Computed values

Crystal, System, Method, Remark, Apparent activation energy relative to the separated reactants [eV], Reaction barrier from the adsorbed state [eV], Reaction energy from the separated reactants to the adsorbed products [eV]
a-HfO2 slab with 6.7 surface OH per nm², "reaction Hf(NMe2)4 → HfC8H24N4(H)* (in which the surface's O-H bond parts, with what it took from the surface in brackets; Hf(NMe2)4 = tetrakis(dimethylamido)hafnium) at a full inhibitor layer of isopropanol (bound by iPrOH + OH* → C3H7O* + H2O; 5.0 per nm²), less one molecule per cell,, simulation cell cross-section 1.19 nm²", rev-vdW-DF2//r2SCAN+rVV10, not checked against measurements; one patch of a glass that a learned potential made, 0.49, 1.11, 0.38